| compound | symmetry | system | functional | remark | result |
|---|---|---|---|---|---|
| Sr3Mg2Au3Sn | Amm2 | (010) surface, 13.5 Å film | r²SCAN+D3(BJ)+SOC | doubtful: it includes the strain energy of another functional's geometry | specific surface energy 1.00 J/m2 |
| Ga5PAs4 | I-4m2 | - | DFT-PBEsol | - | minimum optical phonon frequency ω_min at the Γ point (imaginary modes negative) 60.49 1/cm |
| (100)-oriented tetragonal Co2PdSi2 surface | P4/mbm, tetragonal | 13.2 Å slab | vdW-DF-C09 | doubtful: it includes the strain energy of another functional's geometry | specific surface energy 2.79 J/m2 |
| tetragonal MnFe4Al3 | P4/mmm, tetragonal | - | PET-OMat-S (machine-learned potential) | without LO-TO splitting | highest Γ-point phonon frequency 356 1/cm |
| InGa3Se4 | Cm | sheet, 2 layers | DFT (LDA) | - | mh* (harmonic average over directions) 2.596 mₑ |
| YSc2N3 | P-3m1 | Al substituting for Sc, 1 in 8 | DFT-r2SCAN | - | average DOS within approximately ±0.4 eV of the Fermi level 0.012 states/eV per atom |
| hexagonal Zr6GaBi2 | P-62m, hexagonal | neutral antisite Zr on the Bi sublattice, 27-atom supercell, referenced to the pure elements | PET-OMAD-S (machine-learned potential) | - | E_form 2.32 eV |
| Ag2CuInS4 | I-4 | neutral Ag vacancy (site 2 of 2), 32-atom cell, from the pure elements | DFT-HSE06 | doubtful: it includes the strain energy of another functional's geometry | E_form 2.05 eV |
| Ni4GeSi3 | Pmn21 | (010) surface, 10.4 Å film | DFT-PBEsol | - | specific surface energy 2.43 J/m2 |
| hexagonal FrZnBi | P-6m2, hexagonal | - | DFT-PBEsol | - | average DOS within approximately ±0.2 eV of the Fermi level 0.070 states/eV per atom; isotropic shear modulus μ (Hill approximation) 12.99 GPa; VRH Young's modulus 32.67 GPa; C11 53.82 GPa; C12 23.30 GPa; C13 6.67 GPa |
| Y4Ag | I4/mmm | - | DFT-PBEsol | without LO-TO splitting | highest Γ-point phonon frequency 134 1/cm |
| (001)-oriented cubic SrPtIn surface | P213, cubic | 3.5 Å slab | DFT-PBEsol | - | average DOS within approximately ±0.2 eV of the Fermi level 0.911 states/eV per atom |
| Ti2AlC | R-3m | neutral Al-on-Ti antisite, 28-atom cell | r²SCAN+rVV10 | - | average DOS within approximately ±0.4 eV of the Fermi level 0.398 states/eV per atom |
| monoclinic LiCaAlN2 | P21/c, monoclinic | In on the Ca site, 1/8 substitution | optPBE-vdW | - | total spin moment per cell 0.924 Bohr magnetons; maximum spin magnetic moment on a single atom 0.240 Bohr magnetons |
| monoclinic Zr2TiGa2 | C2/m, monoclinic | Sc on the Ti site, 1/7 substitution | r²SCAN+SOC | - | average DOS within approximately ±0.4 eV of the Fermi level 0.835 states/eV per atom |
| orthorhombic GaAl2B2N5 | Imm2, orthorhombic | - | r²SCAN+SOC | doubtful | mh* (harmonic average over directions) 0.683 mₑ |
| triclinic Bi3Sb3S2Te7 | P1, triclinic | Se on the Te site (site 1 of 7), 1/14 substitution | HSE06+D3(BJ) | - | calculated widest band gap in the vicinity of the Fermi level 0.775 eV; calculated gap between the highest occupied and lowest unoccupied levels 0.775 eV |
| orthorhombic ordered TaPtSi0.5Ge0.5 | Pmn21, orthorhombic | - | HISS+SOC | - | calculated bandgap 0.00 eV |
| (11-20)-oriented trigonal ScCo2ZnGe2 surface | P-3m1, trigonal | 4.0 Å slab | DFT-PBEsol | - | specific surface energy 1.70 J/m2 |
| tetragonal HfNiSi2 | P4/nmm, tetragonal | - | DFT-HSE06 | doubtful: it includes the strain energy of another functional's geometry | formation energy -0.63 eV/atom |
| orthorhombic Y3AsS2 | Immm, orthorhombic | - | SevenNet-l3i5 (machine-learned potential) | - | isotropic shear modulus μ (Hill approximation) 39.63 GPa; VRH Young's modulus 103.7 GPa; νH 0.308; longitudinal wave speed cL in a polycrystal 5.340 km s⁻¹; transverse sound velocity vt of the polycrystalline aggregate 2.812 km s⁻¹; Debye temperature from elastic constants 332.0 K |
| trigonal SrAg2S2 | P-3m1, trigonal | Na on the Sr site, 1/9 substitution | DFT-HSE06 | - | calculated widest band gap in the vicinity of the Fermi level 1.791 eV; calculated gap between the highest occupied and lowest unoccupied levels 0.000 eV |
| (11-20)-oriented hexagonal YVN2 surface | P63/mmc, hexagonal | 7.7 Å slab | DFT-HSE06 | doubtful | net magnetic moment μ 0.07 μ_B/atom |
| orthorhombic HfIrRhNi | Pmmm, orthorhombic | neutral antisite Rh on the Ni sublattice, calculated in a cell of 32 atoms | DFT-r2SCAN | - | mean outward relaxation of the nearest neighbours around the defect 0.020 Å; maximum displacement of a host atom from its unrelaxed position 0.031 Å |
| orthorhombic Ag2CdSnS2Se2 | Fmm2, orthorhombic | Br on the S site, 1/8 substitution | DFT-HSE06 | doubtful | calculated widest band gap in the vicinity of the Fermi level 0.602 eV |
| (11-20)-oriented rhombohedral KIrF6 surface | R-3m, rhombohedral | 3.8 Å slab | DFT-r2SCAN | - | IP 7.18 eV |
| (100)-oriented orthorhombic SrAg5Se4 surface | Immm, orthorhombic | 8.4 Å slab | DFT-r2SCAN | - | mean nearest-neighbour (NN) spacing 2.655 Å; slab thickness between the outermost nuclei 7.316 Å; shortest interatomic distance 2.511 Å |
| Ir2Co | C2/m | - | DFT-PBEsol | - | average DOS within approximately ±0.4 eV of the Fermi level 1.216 states/eV per atom; spin polarization around the Fermi energy -3.44 %; maximum spin magnetic moment on a single atom 1.414 Bohr magnetons |
| D03 Fe3Ge | - | - | DFT-PBEsol | doubtful | total spin moment per cell 20.42 Bohr magnetons |
| monoclinic ordered Al0.8Ga0.2P0.6As0.4 | Cm, monoclinic | neutral antisite As on the P sublattice (site 1 of 3), calculated in a cell of 30 atoms | r²SCAN50 | - | calculated widest band gap in the vicinity of the Fermi level 4.101 eV; calculated gap between the highest occupied and lowest unoccupied levels 4.101 eV |
| orthorhombic Pd7PbAs2 | Fmmm, orthorhombic | - | DFT-PBEsol | - | lattice constant a 5.700 Å; b 5.702 Å; c-axis lattice parameter 20.23 Å; density ρ 11.14 g/cm³; mean nearest-neighbour (NN) spacing 2.559 Å; Pb–neighbour distance averaged over the 12 closest atoms 2.886 Å |
| monoclinic Hf3VS4Se4 | Pm, monoclinic | 2D slab, 1-layer-thick film | rVV10 | - | net magnetic moment μ 0.09 μ_B/atom |